NbTiO4, (010) surface slab, ~10 Å slab cut parallel to {110} of the tetragonal parent structure, with Se occupying the outermost O sites
functional: r2SCAN
N(E) within ~0.2 eV of EF: 0.631 states/eV per atom

LaNiSi in I41md, (110) surface, 4.4 Å film
functional: r2SCAN
N(E) within ~0.2 eV of EF: 0.791 states/eV per atom

bcc indium (111) surface, t_film = 8.8 Å
functional: r2SCAN
remark: doubtful
N(E) within ~0.2 eV of EF: 0.378 states/eV per atom

HfTe2 (hafnium ditelluride) in P63mc, freestanding sheet, 1L
functional: LDA
N(E) within ~0.2 eV of EF: 0.300 states/eV per atom